First-principles data

rubidium beryllium oxide (Rb$_4$BeO$_3$) (P$\bar{1}$) | r2SCAN with spin–orbit coupling | valence spin splitting 0.00 meV | valence spin splitting coefficient α 0.00 eV Å | conduction spin splitting 0.00 meV | conduction spin splitting coefficient α 0.00 eV Å
francium niobium sulfide (FrNbS$_4$) (C2/c) | r2SCAN with spin–orbit coupling | valence spin splitting 0.00 meV | valence spin splitting coefficient α 0.00 eV Å | conduction spin splitting 0.00 meV | conduction spin splitting coefficient α 0.00 eV Å
NaBaAgH4 (P3m1) | r2SCAN with spin–orbit coupling | valence spin splitting 23 meV | conduction spin splitting 0.00 meV | conduction spin splitting coefficient α 0.10 eV Å
ZnInAlTeSe$_3$ (P1) | r2SCAN with spin–orbit coupling | valence spin splitting 11 meV | valence spin splitting coefficient α 0.30 eV Å | conduction spin splitting 0.00 meV | conduction spin splitting coefficient α 0.25 eV Å
RaSr5O6 (C2/m) | r2SCAN with spin–orbit coupling | valence spin splitting 0.00 meV | valence spin splitting coefficient α 0.00 eV Å | conduction spin splitting 0.00 meV | conduction spin splitting coefficient α 0.00 eV Å
lanthanum rhodate (Imma) | r2SCAN with spin–orbit coupling | valence spin splitting 0.00 meV | valence spin splitting coefficient α 0.00 eV Å | conduction spin splitting 0.00 meV | conduction spin splitting coefficient α 0.00 eV Å
calcium indium tantalum oxide (CaInTaO$_5$) (C2/c) | r2SCAN with spin–orbit coupling | valence spin splitting 0.00 meV | valence spin splitting coefficient α 0.00 eV Å | conduction spin splitting 0.00 meV | conduction spin splitting coefficient α 0.00 eV Å
Cs$_2$ZnGeTe$_4$ (I$\bar{4}$2m) | r2SCAN with spin–orbit coupling | valence spin splitting 0.00 meV | conduction spin splitting 0.00 meV | conduction spin splitting coefficient α 0.12 eV Å
calcium zirconium fluoride (Ca$_5$Zr$_3$F$_{22}$) (P2$_1$2$_1$2) | r2SCAN with spin–orbit coupling | valence spin splitting 0.00 meV | conduction spin splitting 2 meV
C$_{20}$H$_{34}$N$_4$O$_4$S$_2$ (P$\bar{1}$) | r2SCAN with spin–orbit coupling | valence spin splitting 0.00 meV | valence spin splitting coefficient α 0.00 eV Å | conduction spin splitting 0.00 meV | conduction spin splitting coefficient α 0.00 eV Å
CaAl$_2$SiO$_6$ (Cc) | r2SCAN with spin–orbit coupling | valence spin splitting 1 meV | conduction spin splitting 0.00 meV
CaMoN2 (P63/mmc) | r2SCAN with spin–orbit coupling | valence spin splitting 0.00 meV | valence spin splitting coefficient α 0.00 eV Å | conduction spin splitting 0.00 meV | conduction spin splitting coefficient α 0.00 eV Å